DFT results

the gas-phase reaction Al(C2H5)F2 → AlHF2 + C2H4 by r²SCAN+rVV10//PBE0-D3(BJ) (remark: the same calculation in ωB97M-V missed its lab check) -> 298 K enthalpy of reaction 134.7 kJ/mol
gas-phase reaction Cu(hfac) + H2O → Cu(OH) + Hhfac, hfac: hexafluoroacetylacetonato by PBE0-D3(BJ) (remark: not checked against measurements) -> molar enthalpy of reaction, Δ_rH_m, at 298 K 130.7 kJ/mol, entropy of reaction, ΔS<sub>rxn</sub> (T = 298 K, P = 1 bar) 28 J/(mol K)